DFT results

K₃SbS₃ (P2₁3) | r²SCAN+rVV10 | bulk modulus B: 20 GPa
MnBeB₃ (P2₁/m), (111̄)-oriented surface, spin polarisation off | r2SCAN | surface energy per unit area: 2.3 J m-2
Ti₂VMoC₄ (P6₃/mmc) | r2SCAN | ΔH_f: -0.7 eV per atom
LaPt (Cmcm) | r2SCAN | net spin moment: 0.0 μB per atom
Sn₃TeS₅ (P31m), (0001)-oriented surface | r²SCAN+rVV10 | surface energy per unit area: 0.1 J m-2
CuGaGe₂P₄ (Pc) | HSE06 | calculated band gap E_g: 1.3 eV
CdZnAs4 (P21/c) | r²SCAN+rVV10 | crystallographic density D_x: 5.32 g/cm^3 | signed distance to the hull of all other phases (positive above): 1 meV per atom | cohesion energy: 2.71 eV per atom
Fe₂TiO₅ (Cc) | HSE06, on the structure from r²SCAN+U | ε_∞: 5.68
Sc₅C₂S₃ (R3̄m) | r2SCAN | cell volume per atom: 16 A^3/atom
AgCuF₄ (P1̄) | r²SCAN+U | ΔH_f: -1.6 eV per atom
ZrSe₂S (P2₁/m) | G0W0 from r²SCAN, with spin-orbit coupling where it matters, at 300 K | conduction-band density of states mass from G₀W₀: 0.87 m0
BeAlF₅ (C2/c) | r2SCAN | net spin moment: 0.0 μB per atom
PbPt2O4 (P-1) | r²SCAN+rVV10 | cell volume per atom: 13 A^3/atom
Bi₂HgSe₂S₂ (R3̄m) | r²SCAN+D4 | net spin moment: 0.0 μB per atom
beta-BeCl₂ | r²SCAN+rVV10 | shear modulus of elasticity: 12 GPa | Young's modulus: 28 GPa
Li₂CaSnGeTe₄ (Cm) | r²SCANh, of the electrons alone, at long wavelengths | optical anisotropy Δn: 0.748 | refr. index: 3.289